PBEsol predicts that cinnabar-type CdTe (on the lattice of HgTe) has an incompressibility of 35 GPa. In experiments on unstrained CdTe (cubic, F-43m), the bulk modulus is 42.4 GPa (298 K).
MACE-MPA-0 (machine-learned potential) gives MnZnO2 (space group I4_1/amd) an incompressibility of 170 GPa.
PET-MAD-S 1.6 (machine-learned potential) predicts that Sc3InGa2N6 (space group C2) has an incompressibility of 214 GPa.
PET-OMAD-S (machine-learned potential) predicts that K4AsI (space group I4/mmm) has an incompressibility of 12 GPa.
PET-OMat-S (machine-learned potential) gives TiTaNb2Rh4 (space group Amm2) an incompressibility of 210 GPa.
PET-OMAD-S (machine-learned potential) predicts that Pt3Ge (space group Pm-3m) (on the lattice of Pt3Sn) has an incompressibility of 151 GPa.
SevenNet-l3i5 (machine-learned potential) predicts that InNa7O4 (space group Cmmm) has an incompressibility of 27 GPa.
PET-OMat-S (machine-learned potential) predicts that ordered Ge2.5Si0.5N4 (space group F-43m) has an incompressibility of 221 GPa.